Simulation summary

At the SevenNet-l3i5 (machine-learned potential) level, orthorhombic MgCu₂SnTe₄ (Amm2) (remark: without LO-TO splitting) shows a highest zone-center phonon frequency of 241 cm⁻¹. At the rVV10 level, SiHBr3 (P63) (at 2 GPa) shows a theoretical band gap of 3.84 eV. At the r²SCAN+D3(BJ) level, laitakarite (Bi₄Se₃) (+2.4% uniaxial strain parallel to [112̄0]) shows a mean transverse strain of -0.910 %. At the r²SCAN level, orthorhombic TiTaRe₂Mo₂ (Imm2) shows a density of states within about 0.2 eV of the Fermi level of 1.039 states/eV per atom. At the PET-OMat-S (machine-learned potential) level, HfTa2VC3 (R3m) shows an elastic constant C44 of 89.96 GPa, a Poisson's ratio (Hill average) of 0.276, a longitudinal speed of sound in a polycrystal of 5.681 km/s, a transverse speed of sound in a polycrystal of 3.158 km/s and an elastic Debye temperature of 454.3 K. At the SevenNet-0 (machine-learned potential) level, Ca2Sc3GaB4O14 (R3) shows a lowest optical phonon at the zone centre (negative if imaginary) of 27.42 cm⁻¹. According to PET-OMat-S (machine-learned potential), rhombohedral PdIr₃GeSi₃ (R3) has a formation energy of -0.43 eV per atom. At the EV93 level, tetragonal lanthanum vanadate (remark: doubtful) shows a hole mass (harmonic mean over directions) of 1.673 m_e. According to r²SCAN, monoclinic Ge₆Si₅C₃ (Cm) (-1% uniaxial strain parallel to [001]) has a density of states within about 0.4 eV of the Fermi level of 0.048 states/eV per atom, an energy relative to the unstrained cell of 0.888 meV/atom and a uniaxial stress, positive in tension of -1.656 GPa. According to LDA, tetragonal MnGe₄Se₅ (I4) (remark: not the ground state; doubtful: it includes the strain energy of another functional's geometry) has a formation energy of -0.19 eV per atom. According to r²SCAN, Zr2WTi2C5 (R3m) has a volume of 11.3 Å³ per atom. At the AM05+U level, half-Heusler YNiSb shows a bulk modulus of 100 GPa.